Simulation summary

* Pb3Se2S (Immm): r2SCAN+rVV10 principal component of the electric field gradient at the selenium site -0.92 ×10²¹ V/m², quadrupole asymmetry parameter for selenium 0.39, principal component of the electric field gradient at the sulfur site 0.78 ×10²¹ V/m², quadrupole asymmetry parameter for sulfur 0.39, S NQCC (absolute value) 1.30 MHz, highest NQR transition frequency for S 0.667 MHz
* ReH2Br6 (P21/c): r2SCAN+rVV10 principal component of the electric field gradient at the rhenium site -23.1 ×10²¹ V/m², quadrupole asymmetry parameter for rhenium 0.07, Re NQCC (absolute value) 1082 MHz, highest NQR transition frequency for Re 324 MHz, principal component of the electric field gradient at the hydrogen site 0.46 ×10²¹ V/m², quadrupole asymmetry parameter for hydrogen 0.05
* La6As2PTe3 (C2/m): r2SCAN+rVV10 principal component of the electric field gradient at the arsenic site 1.07 ×10²¹ V/m², quadrupole asymmetry parameter for arsenic 0.12, As NQCC (absolute value) 8.05 MHz, highest NQR transition frequency for As 4.04 MHz, principal component of the electric field gradient at the phosphorus site 0.39 ×10²¹ V/m², quadrupole asymmetry parameter for phosphorus 0.66
* La3Ta2N6 (I4/mmm): DFT-r2SCAN principal component of the electric field gradient at the tantalum site 37.8 ×10²¹ V/m², quadrupole asymmetry parameter for tantalum 0.00, Ta NQCC (absolute value) 2897 MHz, highest NQR transition frequency for Ta 621 MHz
* Ag2Ni2PtO6 (C2/m): r2SCAN+U principal component of the electric field gradient at the silver site 9.77 ×10²¹ V/m², quadrupole asymmetry parameter for silver 0.24, principal component of the electric field gradient at the nickel site -0.29 ×10²¹ V/m², quadrupole asymmetry parameter for nickel 0.67, Ni NQCC (absolute value) 1.12 MHz, highest NQR transition frequency for Ni 0.601 MHz
* AlAsO3 (aluminum arsenite) (R-3): r2SCAN+rVV10 principal component of the electric field gradient at the aluminum site 0.32 ×10²¹ V/m², quadrupole asymmetry parameter for aluminum 0.00, Al NQCC (absolute value) 1.12 MHz, highest NQR transition frequency for Al 0.336 MHz, principal component of the electric field gradient at the arsenic site -27.9 ×10²¹ V/m², quadrupole asymmetry parameter for arsenic 0.00
* Ag2AuSbSe4 (I-4): r2SCAN+rVV10 principal component of the electric field gradient at the antimony site 1.17 ×10²¹ V/m², quadrupole asymmetry parameter for antimony 0.00, Sb NQCC (absolute value) 15.3 MHz, highest NQR transition frequency for Sb 4.60 MHz, principal component of the electric field gradient at the selenium site 36.7 ×10²¹ V/m², quadrupole asymmetry parameter for selenium 0.23
* RbNb2PSe10 (Pc): r2SCAN+rVV10 principal component of the electric field gradient at the rubidium site 3.02 ×10²¹ V/m², quadrupole asymmetry parameter for rubidium 0.59, Rb NQCC (absolute value) 9.75 MHz, highest NQR transition frequency for Rb 5.15 MHz, principal component of the electric field gradient at the phosphorus site -1.73 ×10²¹ V/m², quadrupole asymmetry parameter for phosphorus 0.81
* La2Ag6Al9 (P6/mmm): DFT-r2SCAN principal component of the electric field gradient at the lanthanum site 6.87 ×10²¹ V/m², quadrupole asymmetry parameter for lanthanum 0.00, La NQCC (absolute value) 34.2 MHz, highest NQR transition frequency for La 7.33 MHz
* CaYMg14 (P-6m2): DFT-r2SCAN principal component of the electric field gradient at the calcium site 1.50 ×10²¹ V/m², quadrupole asymmetry parameter for calcium 0.00, Ca NQCC (absolute value) 1.48 MHz, highest NQR transition frequency for Ca 0.318 MHz, principal component of the electric field gradient at the yttrium site 3.14 ×10²¹ V/m², quadrupole asymmetry parameter for yttrium 0.00
* Ag2CuS2 (Immm): DFT-r2SCAN principal component of the electric field gradient at the silver site -11.1 ×10²¹ V/m², quadrupole asymmetry parameter for silver 0.83, principal component of the electric field gradient at the copper site 1.90 ×10²¹ V/m², quadrupole asymmetry parameter for copper 0.39, Cu NQCC (absolute value) 10.1 MHz, highest NQR transition frequency for Cu 5.17 MHz
* γ-titanium aluminide (P4/mmm): DFT-r2SCAN principal component of the electric field gradient at the titanium site 2.66 ×10²¹ V/m², quadrupole asymmetry parameter for titanium 0.00, Ti NQCC (absolute value) 15.9 MHz, highest NQR transition frequency for Ti 3.40 MHz, principal component of the electric field gradient at the aluminum site -2.43 ×10²¹ V/m², quadrupole asymmetry parameter for aluminum 0.00
* YCu2Sn2 (C2/m): DFT-r2SCAN principal component of the electric field gradient at the tin site 15.3 ×10²¹ V/m², quadrupole asymmetry parameter for tin 0.84
* Pt4GaSb (P4/mmm): DFT-r2SCAN principal component of the electric field gradient at the gallium site -2.85 ×10²¹ V/m², quadrupole asymmetry parameter for gallium 0.00, Ga NQCC (absolute value) 11.8 MHz, highest NQR transition frequency for Ga 5.89 MHz, principal component of the electric field gradient at the antimony site -6.73 ×10²¹ V/m², quadrupole asymmetry parameter for antimony 0.00
* RbMnZrS3 (Cmcm): DFT-r2SCAN principal component of the electric field gradient at the rubidium site 3.95 ×10²¹ V/m², quadrupole asymmetry parameter for rubidium 0.34, Rb NQCC (absolute value) 12.7 MHz, highest NQR transition frequency for Rb 6.49 MHz, principal component of the electric field gradient at the manganese site -3.98 ×10²¹ V/m², quadrupole asymmetry parameter for manganese 0.12
* W3CrB2 (Fmm2): DFT-r2SCAN principal component of the electric field gradient at the chromium site 1.91 ×10²¹ V/m², quadrupole asymmetry parameter for chromium 0.77, Cr NQCC (absolute value) 6.91 MHz, highest NQR transition frequency for Cr 3.78 MHz, principal component of the electric field gradient at the boron site 1.21 ×10²¹ V/m², quadrupole asymmetry parameter for boron 0.25
* Sr3In3Sn2 (Cmcm): DFT-r2SCAN principal component of the electric field gradient at the tin site -6.47 ×10²¹ V/m², quadrupole asymmetry parameter for tin 0.75
* BaPt4Si12 (Im-3): DFT-r2SCAN principal component of the electric field gradient at the barium site 0.00 ×10²¹ V/m², principal component of the electric field gradient at the silicon site -2.23 ×10²¹ V/m², quadrupole asymmetry parameter for silicon 0.98
* ZrPtSn (P63mc): DFT-r2SCAN principal component of the electric field gradient at the zirconium site 1.00 ×10²¹ V/m², quadrupole asymmetry parameter for zirconium 0.00, Zr NQCC (absolute value) 4.27 MHz, highest NQR transition frequency for Zr 1.28 MHz, principal component of the electric field gradient at the tin site 9.95 ×10²¹ V/m², quadrupole asymmetry parameter for tin 0.00
* YScPd4Sn2 (R-3m): DFT-r2SCAN principal component of the electric field gradient at the tin site 5.22 ×10²¹ V/m², quadrupole asymmetry parameter for tin 0.00
* NbMoGaC (P-3m1): DFT-r2SCAN principal component of the electric field gradient at the niobium site 4.63 ×10²¹ V/m², quadrupole asymmetry parameter for niobium 0.00, Nb NQCC (absolute value) 35.8 MHz, highest NQR transition frequency for Nb 5.97 MHz, principal component of the electric field gradient at the molybdenum site -0.34 ×10²¹ V/m², quadrupole asymmetry parameter for molybdenum 0.00
* InAl2As3 (Cc): r2SCAN+rVV10 principal component of the electric field gradient at the indium site 0.97 ×10²¹ V/m², quadrupole asymmetry parameter for indium 0.74, In NQCC (absolute value) 18.2 MHz, highest NQR transition frequency for In 2.89 MHz
* C2H6NaO3PSe (P21/c): r2SCAN+rVV10 principal component of the electric field gradient at the selenium site -50.5 ×10²¹ V/m², quadrupole asymmetry parameter for selenium 0.57
* Ta2WMo2Si3 (Ibam): DFT-r2SCAN principal component of the electric field gradient at the molybdenum site -6.05 ×10²¹ V/m², quadrupole asymmetry parameter for molybdenum 0.89, Mo NQCC (absolute value) 3.22 MHz, highest NQR transition frequency for Mo 0.867 MHz